Calculations on tetragonal FePdRh [I4mm, No. 107] with DFT-r2SCAN yield a magnetic moment of 1.5 μB per atom. With DFT-r2SCAN, we obtain for monoclinic O6Si2Zr [C2/c, No. 15] a mean Bader basin volume (Zr) of 10.4 Å³, a mean Bader basin volume (Si) of 2.7 Å³ and a mean Bader basin volume (O) of 16.3 Å³. With DFT-r2SCAN, we obtain for monoclinic O4Pb2Si [C2/c, No. 15] an energy above hull of 0.0 meV/atom, a cohesive energy of 5.15 eV/atom, a density of 7.46 g/cm³ and a formation energy with spin-orbit coupling of -1.975 eV/atom. In the lab, O4Pb2Si (monoclinic) shows a density of 7.6 g/cm³ (298 K). In the lab, O4Pb2Si (phase not stated) shows a formation enthalpy of -312.7 kcal/mol (298 K). With r²SCAN+rVV10, we obtain for trigonal Cl6LiRuTl [P312, No. 149] a distance to the next valence band of its spin of 0.45 eV.